1. Mg5ZnGa2 in P63/mmc: HISS N(E) within ~0.4 eV of EF 0.224 states/eV per atom
2. Ca2Pd4Ge3Si in P-4m2, neutral interstitial Si, 30-atom cell: PBEsol N(E) within ~0.4 eV of EF 0.453 states/eV per atom